| crystal | space group | case | functional | remark | result |
|---|---|---|---|---|---|
| alpha-Al2O3 | - | complex formed by a silicon-on-aluminum substitution and an yttrium-on-aluminum substitution (Si_Al–Y_Al), global-minimum configuration found for each charge state | HSE06 | not checked against measurements | formation energy relative to the unstrained crystal at -1.5% hydrostatic volume strain, charge -1, Fermi energy at the valence band edge 575 meV; formation energy relative to the unstrained crystal at +1.5% hydrostatic volume strain, charge -1, Fermi energy at the valence band edge -565 meV; strain-induced shift in formation energy under -2% in-plane biaxial strain on (001), q = -1, E_F = E_VBM 1228 meV; strain-induced shift in formation energy under +2% in-plane biaxial strain on (001), q = -1, E_F = E_VBM -1410 meV; change in defect formation energy at -1% strain under uniaxial stress along [100], charge state -1, Fermi level at the VBM 210 meV; change in defect formation energy at +1% strain under uniaxial stress along [100], charge state -1, Fermi level at the VBM -252 meV |
| β-Si3N4 | P63/m | Mg on Si's site next to P on Si's site, in its lowest form at each charge | HSE06 | not checked against measurements | formation energy relative to the unstrained crystal at -1.5% hydrostatic volume strain, charge -1, Fermi energy at the valence band edge 149 meV; formation energy relative to the unstrained crystal at +1.5% hydrostatic volume strain, charge -1, Fermi energy at the valence band edge -152 meV; strain-induced shift in formation energy under -2% in-plane biaxial strain on (001), q = -1, E_F = E_VBM 180 meV; strain-induced shift in formation energy under +2% in-plane biaxial strain on (001), q = -1, E_F = E_VBM -250 meV; ΔE_form (-1% strain, uniaxial stress ∥ [100], q = -1, E_F at VBM, most stable orientation) 4 meV; ΔE_form (+1% strain, uniaxial stress ∥ [100], q = -1, E_F at VBM, most stable orientation) -60 meV |
| MgO | Fm-3m | Ti on Mg's site next to interstitial H, in its lowest form at each charge | HSE06 | the supercell may bias an open shell's anisotropy; not checked against measurements | change in defect formation energy at -1.5% volumetric strain under hydrostatic deformation, charge state 0 127 meV; change in defect formation energy at +1.5% volumetric strain under hydrostatic deformation, charge state 0 -122 meV; E_f(ε) − E_f(0) for charge state q = 0, biaxial strain ε = -2% in the (001) plane, most favorable orientation 189 meV; E_f(ε) − E_f(0) for charge state q = 0, biaxial strain ε = +2% in the (001) plane, most favorable orientation -251 meV; formation energy at -1% strain under [110] uniaxial stress relative to the unstrained crystal, charge state 0, energetically most favourable orientation 43 meV; formation energy at +1% strain under [110] uniaxial stress relative to the unstrained crystal, charge state 0, energetically most favourable orientation -71 meV |
| wurtzite AlN | P6_3mc | complex formed by a beryllium-on-aluminum substitution and a nitrogen vacancy defect (Be_Al–Vac_N), global-minimum configuration found for each charge state | HSE06 | not checked against measurements | change in defect formation energy at -1.5% volumetric strain under hydrostatic deformation, charge state 0 -105 meV; change in defect formation energy at +1.5% volumetric strain under hydrostatic deformation, charge state 0 91 meV; formation enthalpy change of the defect in charge state 0 with -2% equibiaxial strain in the (001) plane -183 meV; formation enthalpy change of the defect in charge state 0 with +2% equibiaxial strain in the (001) plane 89 meV; formation energy at -1% strain under [100] uniaxial stress relative to the unstrained crystal, charge state 0, energetically most favourable orientation -74 meV; formation energy at +1% strain under [100] uniaxial stress relative to the unstrained crystal, charge state 0, energetically most favourable orientation -3 meV |